First-principles data

Li2PaPd5 in I4/mmm by r2SCAN -> R(450 nm) 51 %, R(550 nm) 50 %, R(633 nm) 50 %, R(650 nm) 51 %
TmSb (thulium antimonide) in Fm-3m by r2SCAN+rVV10 -> R(450 nm) 39 %, R(550 nm) 39 %, R(633 nm) 40 %, R(650 nm) 40 %